r2SCAN run on AlIn2GaAs4 (P-42m), Fe replacing In, site fraction 1/8 finished: total spin moment per cell = 5.002 μB, highest spin magnetic moment among all atomic sites = 3.599 μB
PBE+D3(BJ) run on BiScSTe2 (R3m), neutral Te antisite on the Bi site (site 2 of 2), periodic cell with 30 atoms finished: near-Fermi-level density of states (DOS, window half-width ≈ 0.4 eV) = 0.225 states/eV per atom
PBE+D3(BJ) run on MoSeTe (R3m) finished: volume per atom = 21.8 Å3/atom
optB88-vdW run on PbBr2 (P3m1), neutral Pb interstitial, Br-rich case, periodic cell with 36 atoms (remark: doubtful: it includes the strain energy of another functional's geometry) finished: energy of formation = 5.21 eV
PBE run on LuTiN2 (P4/mmm) finished: near-Fermi-level density of states (DOS, window half-width ≈ 0.4 eV) = 0.306 states/eV per atom
rSCAN run on ZnSnO3 (C2/m), N replacing O (next to 2 Sn and 1 Zn), doped with 16.7% nitrogen (remark: doubtful) finished: calculated widest band gap in the vicinity of the Fermi level = 0.707 eV; vs measured: ZnSnO3 (phase not stated): band gap 3.5 eV (1e+20 carriers per cm³)
PBEsol run on Ga10AlInP10As2 (P1), Si substituting for P (site 9 of 10), 1 in 10 finished: calculated HOMO-LUMO energy gap ΔEHL = 0.000 eV
rev-vdW-DF2 run on rhombohedral GeSe (R3m), sheet, 1 layer finished: energy of cleavage = 0.49 J m⁻²